Computed values

r2SCAN+rVV10 predicts that Sn incorporated on the Si sublattice (SnSi) in wurtzite-derived zinc silicon nitride (site fraction 1/8) has a ΔE$_{sub}$ of 4.18 eV.
HSE06 gives Se substituting for Br in RbZn2BO3Br2 (R32) (1 in 8) (remark: doubtful: it includes the strain energy of another functional's geometry) a ΔE$_{sub}$ of 2.59 eV.
PBEsol predicts that Mg substituting for Al (next to 8 Al and 4 Rh) in Rh2Al5 (P63/mmc) (1 in 20) has a ΔE$_{sub}$ of 0.54 eV.
r2SCAN+SOC gives Sn substituting for Al in AuAl (P-6m2) (1 in 12) (remark: doubtful) a ΔE$_{sub}$ of 0.97 eV.